DFT results

InAg3Y2 (Fmmm, No. 69); r²SCAN; spectral width of the indefinite-permittivity range: 0.00 eV; mean imaginary dielectric constant ε₂ due to interband transitions at wavelengths of 800 to 2500 nm: 36
SnPtCu2 (Pmmn, No. 59); r²SCAN; spectral width of the indefinite-permittivity range: 0.00 eV; mean imaginary dielectric constant ε₂ due to interband transitions at wavelengths of 800 to 2500 nm: 24
Ga6Cu6Zr (Immm, No. 71); r²SCAN; spectral width of the indefinite-permittivity range: 0.00 eV; mean imaginary dielectric constant ε₂ due to interband transitions at wavelengths of 800 to 2500 nm: 38
Y5PtCu4 (P4/mmm); r²SCAN; spectral width of the indefinite-permittivity range: 0.00 eV; mean imaginary dielectric constant ε₂ due to interband transitions at wavelengths of 800 to 2500 nm: 28
RhMoTa4 (P4/mmm, No. 123); r²SCAN; spectral width of the indefinite-permittivity range: 0.00 eV; mean imaginary dielectric constant ε₂ due to interband transitions at wavelengths of 800 to 2500 nm: 49
Ga2Pd2MgY (P-3m1, No. 164); r²SCAN; spectral width of the indefinite-permittivity range: 0.00 eV; mean imaginary dielectric constant ε₂ due to interband transitions at wavelengths of 800 to 2500 nm: 30
Mg4NiPtIn2 (P-6m2); r²SCAN; spectral width of the indefinite-permittivity range: 0.02 eV; mean imaginary dielectric constant ε₂ due to interband transitions at wavelengths of 800 to 2500 nm: 20
In10NiLa2 (I4/mmm, No. 139); r²SCAN; spectral width of the indefinite-permittivity range: 0.00 eV; mean imaginary dielectric constant ε₂ due to interband transitions at wavelengths of 800 to 2500 nm: 41
Sn8IrCa4 (Pmm2, No. 25); r²SCAN; spectral width of the indefinite-permittivity range: 0.00 eV; mean imaginary dielectric constant ε₂ due to interband transitions at wavelengths of 800 to 2500 nm: 54
AlZn2Ni2 (Imma, No. 74); r²SCAN; spectral width of the indefinite-permittivity range: 0.00 eV; mean imaginary dielectric constant ε₂ due to interband transitions at wavelengths of 800 to 2500 nm: 29
LaNiCu4 (P-6m2); r²SCAN; spectral width of the indefinite-permittivity range: 0.00 eV; mean imaginary dielectric constant ε₂ due to interband transitions at wavelengths of 800 to 2500 nm: 52
SnAlCu6 (P-6m2, No. 187); r²SCAN; spectral width of the indefinite-permittivity range: 0.00 eV; mean imaginary dielectric constant ε₂ due to interband transitions at wavelengths of 800 to 2500 nm: 14
Hf3Ti3CoTe2 (P-62m); r²SCAN; spectral width of the indefinite-permittivity range: 0.07 eV; mean imaginary dielectric constant ε₂ due to interband transitions at wavelengths of 800 to 2500 nm: 37
Rh3RuLa2Sb4 (P-4m2, No. 115); r²SCAN; spectral width of the indefinite-permittivity range: 0.00 eV; mean imaginary dielectric constant ε₂ due to interband transitions at wavelengths of 800 to 2500 nm: 27
IrRh3Sr2 (R-3m, No. 166); r²SCAN; spectral width of the indefinite-permittivity range: 0.00 eV; mean imaginary dielectric constant ε₂ due to interband transitions at wavelengths of 800 to 2500 nm: 50
LaNiCuZn (R3m); r²SCAN; spectral width of the indefinite-permittivity range: 0.00 eV; mean imaginary dielectric constant ε₂ due to interband transitions at wavelengths of 800 to 2500 nm: 33